First-principles data

Compound  System  Theory  H–As bond length at the defect (64-site supercell, single k-point) [Å]
CuAu-type GaInAs2  Ga monovacancy complexed with interstitial H (V_Ga–H_i), In and Ga in alternate (001) planes (the real alloy is mostly random), charge -2, Cs symmetry  RPBE at r²SCAN's lattice  1.525